extra F atom at an interstitial site near the amorphous Al2O3/amorphous InGaZn4O7 interface (7.0 Å into the amorphous InGaZn4O7 from interface 1, bonded to 1 In + 1 Zn at charge +1, bonded to 1 In + 1 Zn at charge -1, Fermi level at the VBM of amorphous InGaZn4O7, against F2 molecules) was studied in HISS (remark: one site in one model; not checked against measurements), where its formation energy, charge state +1 equals -4.22 eV, its formation energy, charge state 0 equals -1.99 eV and its formation energy, charge state -1 equals -0.69 eV.

B bound to the Si vacancy in Si3 Ti5 [P6_3/mcm] was studied in r²SCAN+rVV10 on rescaled r²SCAN geometries (remark: not checked against measurements), where its log10 of the vacancy concentration per host atom required to trap 50% of the B at 100 °C equals -26.2, its log10 of the vacancy concentration per host atom required to trap 50% of the B at 400 °C equals -15.1 and its log10 of the vacancy concentration per host atom required to trap 50% of the B at 800 °C equals -10.0.

Within HSE, Sc on Hf's site next to a vacancy of O in HfO2 [Pca21] (charge +2, spin 1/2, on the O site with 3 Hf at a mean 2.10 Å, about C1 symmetry, nucleus: O with 3 Hf at 2.10 to 2.14 Å, 2.59 Å from the atom with the most spin) (remark: the electron may be partly the host's own) is found to have a principal component of A(¹⁷O) with the smallest absolute value of -0.12 MHz, an intermediate-magnitude principal value of the ¹⁷O hyperfine tensor of -0.36 MHz, a largest-magnitude principal value of the ¹⁷O hyperfine tensor of -19.3 MHz and a core correction A1c to the ¹⁷O Fermi-contact hyperfine coupling of 5.06 MHz.

Within DFT-LDA, the SnSSe-on-SnS2 bilayer, with the SnSSe layer ordered S-Sn-Se upward, going from AbC AbC to AbC BcA stacking by sliding (anion positions in capital letters, lowest plane first, strained to remove the lattice mismatch) (remark: not checked against measurements) is found to have a lattice constant of 3.656 Å, a change in the electrostatic potential rise from the vacuum below to the vacuum above of -3.2 mV, a 2D switchable OOP polarization (half the absolute change in dipole moment per area) of 0.014 pC/m, a barrier to interlayer sliding from the AbC AbC stacking order of 37.07 meV per unit cell, a sliding energy barrier per unit area, starting from AbC AbC stacking of 3.202 meV/Å^2 and a sliding barrier starting from the AbC BcA stacking configuration of 8.38 meV per unit cell.

Within HSE06 on r²SCAN geometries, an H atom (neighbours In at 1.80 Å (which has 5 O), In at 2.22 Å (4 O); nearest O at 2.48 and 2.70 Å; H at 2.28 Å) at an O vacancy holding two H (charge 0; as two H on metals; the missing O was bonded to 4 In; nearest metals In at 2.1 Å, In at 2.2 Å, In at 2.3 Å, In at 2.4 Å and Ga at 3.2 Å) in amorphous multicomponent oxide with In, Ga and Zn cations in a mole ratio of 4:1:1 (remark: such values missed their lab check, which had only other elements; a learned potential made the glass) is found to have a ²H quadrupolar coupling constant (C_Q) of 0.055 MHz and an EFG asymmetry parameter η of 0.24.

Within GGA-PBEsol, the band of the bend of OH bonded to three La (the highest in wavenumber of 3 such; one mode per cell) at the reacting site before the step O-H* + MoO2Cl2 → O-MoO2Cl* + HCl on hydroxyl-terminated hexagonal La2O3(0001) with a surface OH density of 10.0 nm⁻² (1.2 nm² per periodic cell) (remark: such values missed their lab check in r2SCAN+rVV10; one of several forms of this termination) is found to have a harmonic normal-mode frequency of 839 cm-1.

Tc replacing Ga in wurtzite GaN (charge +2, spin 1, about C3v symmetry, nucleus: N with 1 Tc at 1.92 Å and 3 Ga at 2.03 Å, 1.92 Å from the atom with the most spin) was studied in HSE, where its ¹⁴N isotropic hyperfine coupling constant equals -0.91 MHz, its dipolar hyperfine coupling T of ¹⁴N (A∥ = A_iso + 2T) equals -1.76 MHz, its ¹⁴N nuclear quadrupole coupling constant equals 0.72 MHz, its EFG asymmetry parameter η equals 0.00, its ∫(ρ↑ − ρ↓) dV over the atom's Voronoi cell equals 0.096 electrons and its p-projected spin magnetization within the atom's PAW sphere equals 0.046 electrons.

Within rev-vdW-DF2, *CH3OH → *CH2OH + *H on CO*-precovered Ir(211), 9.1 CO* nm⁻² (slab cell with a surface area of 1.09 nm²) is found to have a r(C···H) of the scissile bond in the transition structure of 1.51 Å, a magnitude of the TS imaginary frequency with the slab atoms held fixed of 837 cm-1, a Q_ads^TS (Bader, net) of 0.13 e and a ZPE correction to the forward barrier of -0.15 eV.

Within r²SCAN-D4//ωB97X-D3(BJ), the gas-phase oxidative-addition pathway from Ru(CH2CHCHCH2)(CO)2 + CH3OH to RuH(CH2CHCHCH2)(CH3O)(CO)2 (remark: the same calculation in ωB97M-V missed its lab check on transition metals' reaction enthalpies; a species has a lower, rearranged form) is found to have a reaction enthalpy ΔHr (298 K) of -9.4 kJ/mol.

An O atom (bonded to 1 In and 3 Zn; to 2 In and 2 Zn without the defect; 1.75 Å from the defect) at interstitial H (charge -1; as a hydroxyl; nearest metals Zn at 2.4 Å, Zn at 2.4 Å, In at 2.6 Å, In at 2.7 Å and Zn at 2.7 Å) in amorphous In-Zn oxide (In:Zn = 1:2) was studied in r²SCAN (remark: such values missed their lab check; a learned potential made the glass; it may ionize in a larger cell; metals trap two of the electrons, and in HSE06 such forms are almost never as stable as charge +1; includes a lasting rearrangement of the glass), where its oxygen-17 quadrupolar coupling C_Q equals 1.22 MHz and its EFG asymmetry parameter η equals 0.60.

Te-doped 4H-SiC (P6₃mc, 1.56% of C sites substituted, 7.6×10²⁰ cm⁻³) (neutral dopants in a periodic cell, on a hexagonal site adjacent to 4 Si, pure-host r2SCAN lattice, site symmetry m, spin-orbit coupling excluded) was studied in HSE06 on r²SCAN geometries (remark: not checked against measurements; another form is close in energy, and other methods may prefer it; the valence band edge is ill-defined), where its calculated ⟨EIB⟩ − EV of the lowest gap impurity band equals 0.09 eV, its calculated minimum energy of the lowest impurity band in the band gap, measured from the valence band maximum equals -0.15 eV, its calculated top of the lowest impurity-state band in the gap above the valence band maximum equals 0.30 eV, its electron filling of the lowest impurity band in the bandgap equals 100 %, its share on Te of the lowest impurity band in the gap equals 20 % and its localization on the atoms neighbouring Te of the lowest in-gap impurity band equals 5 %.

a single Ni adatom at a close-packed step of V(110) was studied in transition-state theory on RPBE with PBEsol's prefactor (remark: the same calculation in r2SCAN+rVV10 missed its lab check on barriers; the adatom is metastable, as it's lower once it enters or rearranges the surface; the prefactor is assumed, and may be tenfold off), where its interlayer mass-transport rate per path, exchange mechanism, downward, at 25 °C equals 290000 s⁻¹, its interlayer mass-transport rate per path, exchange mechanism, downward, at 100 °C equals 6.9e+06 s⁻¹, its interlayer mass-transport rate per path, exchange mechanism, downward, at 250 °C equals 2.6e+08 s⁻¹ and its interlayer mass-transport rate per path, exchange mechanism, downward, at 400 °C equals 1.9e+09 s⁻¹.

the reaction SiFI3* → SiFI2* + I* on Si-terminated Mo5Si3(110) was studied in RPBE//rev-vdW-DF2 (remark: the reactant is unbound in this method, so this means little), where its ETS − EIS, with the adsorbed reactant as initial state equals 0.09 eV.

gaseous TiCl4(py) (name: tetrachloro(pyridine)titanium) was studied in ωB97M-V//ωB97X-D3(BJ), where its contribution of carbon 2p atomic orbitals to the molecular orbital that loses an electron on vertical ionization equals 87 %, its contribution of chlorine 3p atomic orbitals to the molecular orbital that loses an electron on vertical ionization equals 10 % and its rms radius of the hole orbital for vertical ionization equals 2.1 Å.

the reaction Ru(tmm)(CO)3* → Ru(CH2C(CH)CH2)(CO)3* + H* on Al-terminated RuAl(100) precovered with 3.1 CH3CH(CH2)CH3 per nm² (1.61 nm² cell, tmm: trimethylenemethane) was studied in RPBE//rev-vdW-DF2, where its transition-state energy referenced to the vapor-phase reactant equals 3.14 eV and its change in apparent activation energy relative to the clean surface, both measured from the gas phase equals 1.94 eV.

F incorporated on the O sublattice paired with Ag incorporated on the Zn sublattice (F(O)–Ag(Zn)) in O1 Zn1 (net charge 0 e) was studied in r²SCAN, where its average Bader charge of 2 Zn atoms 2.6 Å from the defect center equals 1.29 e, its net Bader charge of one zinc atom located 2.7 Å from the centre of the defect equals 1.29 e, its average Bader charge of 3 O atoms 2.8 Å from the defect center equals -1.23 e, its net Bader charge of one oxygen atom located 3.1 Å from the centre of the defect equals -1.27 e, its net Bader charge of one oxygen atom located 3.3 Å from the centre of the defect equals -1.27 e and its average Bader charge of 2 O atoms 3.8 Å from the defect center equals -1.27 e.